Simulation summary

- OH-terminated anatase TiO<sub>2</sub>(001) (4.7 terminal OH nm⁻²), surface Ti atom (bonded to 5 O, and to O of the adsorbate; 1.6 Å below the adsorbate-free surface's top heavy atom; Ti-O 1.85 to 2.04 Å, Ti-adsorbate O 2.01 Å) beside the adsorbed product of the step OH* + MeSO3H → O3SMe* + H2O, coverage 0.78 per nm²: r2SCAN ΔSCF on r2SCAN+rVV10 geometries (remark: its lab check passed, but had no case like this; the real surface's full reconstruction is left out; its calibration, in a metal, may not carry over; the product may have lower forms; less sure for a transition metal in a compound) Ti 2p3/2 binding energy (referenced to the vacuum level of the adsorbate-free surface, calibrated to one measured line) 463.64 eV
- bare TiN(100), surface Ti atom (bonded to 5 N, and to Se of the adsorbate; 0.1 Å below the adsorbate-free surface's top heavy atom) beside intact adsorbed H2Se, coverage 0.86 per nm²: r2SCAN ΔSCF on r2SCAN+rVV10 geometries (remark: its lab check passed, but had no case like this; its calibration, in a metal, may not carry over) Ti 2p3/2 binding energy (referenced to the Fermi level, calibrated to one measured line) 454.79 eV
- TiN(001)/a-Al<sub>2</sub>O<sub>3</sub>/TiN(001) stack with 5.2 extra O atoms per nm², Ti atom (bonded to 4 N at 1.98 to 2.17 Å and 2 O at 2.15 to 2.22 Å; 3.2 Å from the defect's centre; in the electrode's outer plane) at Al on N's site (2.1 Å into the amorphous Al2O3 from the electrode's outer plane) in a stack: LAK ΔSCF on r2SCAN geometries (remark: atoms' shifts narrowly missed their lab check; one small model of the interface; the stack has a lower, rebuilt form; includes a wider rearrangement of the stack; atoms move off their sites) Ti 2p3/2 BE (vs. E<sub>F</sub>, calibrated to one measured line) 455.33 eV, ΔE<sub>B</sub>(Ti 2p) relative to the electrode-interior average without the defect 0.42 eV
- bare W(110), Ti atom (in I3Ti; bonded to 3 I, and to 4 W of the surface) of reacted TiI4 (split into I3Ti (on W) and I (on W)), coverage 0.88 per nm²: r2SCAN ΔSCF on r2SCAN+rVV10 geometries (remark: its lab check passed, but had no case like this; its calibration, in a metal, may not carry over; other products may be lower; less sure for a transition metal in a compound) Ti 2p3/2 binding energy (referenced to the Fermi level, calibrated to one measured line) 454.08 eV
- pristine titanium (0001) substrate, surface Ti atom (bonded to H and 9 Ti, and to 2 O of the adsorbate; 0.1 Å above the adsorbate-free surface's top heavy atom) beside reacted hexafluoroacetylacetone (enol) (split into C5HF4O2 (on Ti), 2 × F (on Ti) and H (on Ti)), coverage 0.84 per nm²: PBEsol ΔSCF on r2SCAN+rVV10 geometries (remark: its lab check passed, but had no case like this; other products may be lower) Ti 2p3/2 binding energy (referenced to the Fermi level, calibrated to one measured line) 454.05 eV, XPS chemical shift of Ti 2p3/2 from the substrate component 0.32 eV
- TiN(001)/a-Ta<sub>2</sub>O<sub>5</sub>/TiN(001) stack with 5.2 extra O atoms per nm², Ti atom (bonded to 5 N at 1.99 to 2.16 Å; 2.2 Å from the defect's centre; in the electrode's outer plane) at C on O's site (in the electrode's outer plane) in a stack: r2SCAN ΔSCF (remark: atoms' shifts narrowly missed their lab check; one small model of the interface; includes a wider rearrangement of the stack; atoms move off their sites) Ti 2p3/2 BE (vs. E<sub>F</sub>, calibrated to one measured line) 455.56 eV, ΔE<sub>B</sub>(Ti 2p) relative to the electrode-interior average without the defect 0.51 eV
- bare C54-TiSi2(001), surface Ti atom (bonded to 8 Si, and to Br of the adsorbate; 0.1 Å above the adsorbate-free surface's top heavy atom; one of 2 alike) beside intact adsorbed TiBr4, coverage 0.64 per nm²: r2SCAN ΔSCF on r2SCAN+rVV10 geometries (remark: its lab check passed, but had no case like this; the thin slab distorts; the surface is metastable, as it has a lower form; partly dissociated, with a bond stretched by over 18%; its calibration, in a metal, may not carry over) Ti 2p3/2 binding energy (referenced to the Fermi level, calibrated to one measured line) 454.07 eV
- monoclinic HfO2(010) between TiN(001) electrodes with 7.5 more O per nm², Ti atom (bonded to 6 N at 1.96 to 2.34 Å; bonded to the added N; 0.3 Å into the electrode from the electrode's outer plane) at N on O's site (1.5 Å into the monoclinic HfO2(010) from the electrode's outer plane) in a stack: LAK ΔSCF on r2SCAN geometries (remark: atoms' shifts narrowly missed their lab check; one small model of the interface; includes a wider rearrangement of the stack) Ti 2p3/2 BE (vs. E<sub>F</sub>, calibrated to one measured line) 455.10 eV, ΔE<sub>B</sub>(Ti 2p) relative to the electrode-interior average without the defect 0.08 eV
- germanium (100) surface (2×1) whose dimers each carry one hydrogen atom and one SH group, with all the groups on the same side of the row, Ti atom (in Cl3Ti; bonded to 3 Cl, and to S of the surface) of the adsorbed product of the step S-H* + TiCl4 → S-TiCl3* + HCl, coverage 0.78 per nm²: PBEsol ΔSCF on r2SCAN+rVV10 geometries (remark: its lab check passed, but had no case like this; its calibration, in a metal, may not carry over; the product may have lower forms; less sure, as electrons probably drifted into a level that the hole pulls down; less sure for a transition metal in a compound) Ti 2p3/2 binding energy (referenced to the vacuum level of the adsorbate-free surface, calibrated to one measured line) 461.42 eV
- orthorhombic Hf<sub>0.5</sub>Zr<sub>0.5</sub>O<sub>2</sub> capacitor with TiN(111) electrodes and an excess of 5.6 oxygen atoms per nm², Ti atom (bonded to 3 N at 2.03 to 2.08 Å, 1 O at 2.37 Å and 1 Si at 2.54 Å; bonded to the added Si; in the electrode's outer plane that the polarization points towards) at Si on Hf's site (2.0 Å into the orthorhombic Hf0.5Zr0.5O2 from the electrode's outer plane that the polarization points towards) in a stack: PBEsol ΔSCF on r2SCAN geometries (remark: atoms' shifts narrowly missed their lab check; one small model of the interface; the oxide has a head-to-head domain wall; includes a wider rearrangement of the stack; atoms move off their sites) Ti 2p3/2 BE (vs. E<sub>F</sub>, calibrated to one measured line) 454.84 eV, ΔE<sub>B</sub>(Ti 2p) relative to the electrode-interior average without the defect -0.76 eV, Ti 2p initial-state shift with respect to the average binding energy in the electrode interior of the defect-free stack -0.73 eV, final-state contribution to the Ti 2p core-level shift relative to the mean line inside the electrode without the defect -0.03 eV
- bare Rh(111), Ti atom (in Cl2Ti; bonded to 2 Cl, and to 4 Rh of the surface) of the adsorbed product of the step TiCl3* → TiCl2* + Cl* (earlier: TiCl4 dissociates at its bond to Cl), coverage 1.01 per nm²: PBEsol ΔSCF on r2SCAN+rVV10 geometries (remark: its lab check passed, but had no case like this; its calibration, in a metal, may not carry over; the product may have lower forms; less sure for a transition metal in a compound) Ti 2p3/2 binding energy (referenced to the Fermi level, calibrated to one measured line) 454.47 eV
- Ir(111)-(2×2) with 0.25 ML of O in fcc sites, Ti atom (bonded to 4 F, and to O of the surface) of intact adsorbed TiF4, coverage 0.98 per nm²: PBEsol ΔSCF on r2SCAN+rVV10 geometries (remark: its lab check passed, but had no case like this; partly dissociated, with a bond stretched by over 18%; its calibration, in a metal, may not carry over; a bond of the surface opens; less sure for a transition metal in a compound) Ti 2p3/2 binding energy (referenced to the Fermi level, calibrated to one measured line) 456.04 eV